DFT results

## Si3O4N2H2 (C2/c, no. 15)
HSE06 results
computed band gap: 6.50 eV

## CdTe (Pbam)
HSE06+D3 results
computed band gap: 1.70 eV
expt.: CdTe (F-43m): band gap = 1.45 eV (298 K)

## RuInO3 (Pnma, no. 62)
r2SCAN results
computed band gap: 0.00 eV

## Li2B3O2N2F (Cmc21)
HSE06 results
computed band gap: 7.78 eV

## NaPr2Cl6 (P42/m)
r2SCAN+U results
remark: 4f levels left out
computed band gap: 1.14 eV

## CdCuO2 (C2/m, no. 12)
r2SCANh results
computed band gap: 1.67 eV

## Ta2La5O12 (C2/m, no. 12)
r2SCAN results
computed band gap: 0.89 eV

## Be2Sb2O7 (P-1, no. 2)
HSE06 results
computed band gap: 3.11 eV

## CuNi2CrO6 (P-1)
r2SCAN+U results
computed band gap: 0.36 eV

## Bi3InMnSc (P4/mbm, no. 127)
r2SCAN+rVV10 results
computed band gap: 0.00 eV

## TiZr3O6 (R3, no. 146)
HSE06 results
computed band gap: 0.00 eV

## Na2Se2O7 (P-1, no. 2)
GW (G₀W₀@r2SCAN) results
computed band gap: 7.10 eV